compound, symmetry, theory, ΔHf [eV atom⁻¹]
Ga₃PtLa, I4mm, PBEsol, -0.85